Computed values

MnMoTa2 (P4/mmm) by r²SCAN => lattice parameter a 3.137 Å, c lattice constant 6.282 Å
Rh4FeSi2 (R-3m) by r²SCAN => lattice parameter a 4.066 Å, c lattice constant 19.99 Å
VPd8 (I4/mmm), Zn substituting for Pd (next to 10 Pd and 2 V), 1 in 24 by r²SCAN => lattice parameter a 8.193 Å, c lattice constant 3.909 Å, average bond length at the dopant site (12 nearest neighbors) 2.721 Å, relative variation of the volume per atom -0.191 %
AlTi3C (C2/m), Au replacing Al (Au_Al), 1 in 7 by r²SCAN => lattice parameter a 5.890 Å, lattice parameter b 5.896 Å, c lattice constant 4.167 Å, average bond length at the dopant site (12 nearest neighbors) 2.956 Å, relative variation of the volume per atom -0.010 %